Computed values

SiH3CH3(ads) → SiH2CH3(ads) + H(ads) on Si-terminated CoSi2(111), iPr-dad-precovered at 0.7 nm⁻², 1.49 nm² cell, iPr-dad: 1,4-diisopropyl-1,4-diazabutadiene | r²SCAN+rVV10//rev-vdW-DF2 (remark: the same calculation in rev-vdW-DF2 missed its lab check on clean surfaces' barriers; DFT didn't follow the whole path; an earlier saddle may be higher; the top lies below the separated reactants or products) | forward activation barrier from the adsorbed reactant: -0.20 eV | reverse reaction barrier with respect to separately adsorbed products: 1.04 eV
the aqueous equilibrium [Pd(C5H7O2)(H2O)2]⁺ ⇌ [Pd(C5H7O2)(OH)(H2O)] + H⁺, ligand, in any protonation state: acetylacetonate | r²SCAN-D4/SMD//B3LYP-D4 with no outer waters and a literature proton hydration energy (remark: the same calculation in ωB97M-V/SMD missed its lab check; the method's mean absolute error on like measurements is 4.0 log units; a structure keeps a stray imaginary mode) | pK_a at 25 °C: 4.3
bilayer of HfSSe (S-Hf-Se from the bottom) midway between AbC AbC and AbC BcA stacking, bottom-up stacking notation, uppercase anions | optB86b-vdW (remark: not checked against measurements) | Δφ (electrostatic potential in vacuum, above minus below): -31.6 mV
SiBCN (amorphous, 8 at% H, model formula Si28B24N54C8H10), reaction B-N + HBr → B-Br + H-N of one molecule with one B-N bond, at one 1.47 Å bond selected for low product energy, attacked B coordinated by 3 N, leaving N by 3 B, B–N–B angles of 96° and 118° to the breaking bond | rev-vdW-DF2 on r²SCAN+rVV10 geometries (remark: the same calculation in r2SCAN+rVV10 missed its lab check on reaction energies; the glass is a bond-switching model; this glass's gap and easiest reactions may be those of defects; the attacked bond doesn't fully break) | ΔEr with respect to the isolated gas molecule and the empty glass host (exothermic if < 0): -1.86 eV
amorphous SiO2 bearing 4.1 OH groups per square nanometer, C atom (in a molecule with no bond to the surface; bonded to 3 H and C; one of 2 alike) of intact adsorbed HNEt2, at a coverage of 0.69/nm² | r²SCAN on r²SCAN+rVV10 geometries (remark: one small patch, and a learned potential made the glass; the surface is metastable, as it has a lower form; at best metastable, as a reacted form is lower) | atoms-in-molecules (AIM) charge on C in the ground state: 0.04 e | QTAIM charge of C in the presence of the core hole, including the hole's charge: -1.11 e | gain in QTAIM electron population of the adsorbate due to the core hole (exaggerates the charge transfer): 0.07 | range of initial-state C 1s core-level shifts among like atoms (max − min): 0.18 eV
amorphous In-Ga-Zn oxide (In:Ga:Zn = 3:1:2), hydroxyl's H at an O vacancy holding two H (charge +2) | HSE06 on r²SCAN geometries (remark: such values missed their lab check, which had only other elements; a learned potential made the glass; some sites include a lasting rearrangement of the glass) | absolute ²H quadrupole coupling constant C_Q, averaged over 7 sites: 0.235 MHz | smallest absolute ²H quadrupole coupling constant C_Q among 7 sites: 0.140 MHz | magnitude of the ²H NQCC C_Q, highest of 7 sites: 0.306 MHz | standard deviation (1σ) of the magnitude of the ²H quadrupolar coupling constant C_Q over 7 sites: 0.063 MHz
reaction Cu(hfac)2(g) + 21/8 O2(g) → Cu(s) + 5/2 CF4(g) + 7/4 CO2(g) + 23/4 CO(g) + 2 HF(g), hfac: hexafluoroacetylacetonate | RPBE//rev-vdW-DF2 (remark: this method missed its lab check, putting depositions too far uphill) | electronic energy change of the reaction, ΔE: -9.45 eV | reaction free energy at 200 °C with each gas at 1 bar: -16.20 eV | reaction free energy at 300 °C with each gas at 1 bar: -17.49 eV | reaction free energy at 400 °C with each gas at 1 bar: -18.77 eV
4H-SiC in P63mc, Mg on Si's site next to Sc on Si's site, 4H polytype, charge +1, spin 2, on the hexagonal site of Si and the quasi-cubic site of Si, about Cs symmetry, nucleus: Sc with 5 C at 2.09 to 2.87 Å, part of the defect, 2.16 Å from the atom with the most spin | DD-PBE0 on HSE06 geometries (remark: not checked against measurements; the ground state is unsure; the sign means little, as η is near 1) | scandium-45 quadrupole coupling constant (QCC): 17.3 MHz